## Mo diffusion along the Σ11 (113)[1-10] symmetric tilt grain boundary in fcc Ir
PBEsol results
remark: the same calculation in r2SCAN missed its lab check
migration barrier of the pair of substitutional Mo and a vacancy on Ir sites (along [1-10]): 1.37 eV
migration barrier of the pair of substitutional Mo and a vacancy on Ir sites (along [33-2]): 2.78 eV